| crystal | symmetry | system | theory | remark | result |
|---|---|---|---|---|---|
| K$_{2}$BC$_{3}$N$_{3}$ | Fdd2, No. 43 | O on the N site (5-fold site), substitution level 1/12 | mTASK | - | total spin magnetic moment of the cell 1 Bohr magnetons; largest single-site spin moment (m$_{max}$) 0.390 Bohr magnetons |
| Pt$_{2}$ScGe | Cmcm, No. 63 | - | HSE06 | - | bulk elastic modulus 174 GPa |
| rock-salt HfN | - | - | rev-vdW-DF2 | - | density of states within about 0.4 eV of the Fermi energy 0.280 states/eV per atom |
| Pt$_{10}$GeSi$_{4}$ | C2/m, No. 12 | - | r2SCAN | - | density of states within about 0.4 eV of the Fermi energy 0.250 states/eV per atom |
| CaIrGa3 | I4mm | - | r2SCAN | - | V/N 19.2 Å3/atom |
| Ga$_{3}$AlAu$_{2}$Rh$_{4}$Mn$_{2}$Ti$_{4}$ | Fmm2, No. 42 | - | PET-OMat-S (machine-learned potential) | - | bulk elastic modulus 172 GPa |
| NiSe$_{2}$V$_{2}$O$_{10}$ | P$\bar{1}$, No. 2 | - | PBEsol | - | a-axis lattice constant 4.828 angstrom; unit-cell edge length b 6.276 angstrom; lattice constant c 6.410 angstrom |
| ZnGeO$_{3}$ ilmenite | - | Cr on the Ge site, substitution level 1/8 | mBEEF | - | total spin magnetic moment of the cell 2 Bohr magnetons; largest single-site spin moment (m$_{max}$) 2.223 Bohr magnetons |
| AlCo$_{5}$NbTi | P4/mmm, No. 123 | neutral Al-on-Co antisite (next to 8 Co and 4 Nb), supercell of 32 atoms | r2SCAN | - | mean radial shift ⟨Δr⟩ of the defect's first neighbours (negative if inward) 0.045 angstrom; largest host-atom relaxation distance 0.152 angstrom |
| CmAs(001) | Fm$\bar{3}$m, No. 225 | 11.6 Å thin film | r2SCAN | - | net magnetization 3.50 μB per atom |
| Pd$_{2}$Ti(001) | I4/mmm, No. 139 | 8.6 Å thin film | LDA | doubtful: it includes the strain energy of another functional's geometry | surface formation energy 2.14 J/m² |
| Zr15TiCo8 | Imm2 | - | HSE06 | - | density of states within about 0.4 eV of the Fermi energy 0.780 states/eV per atom |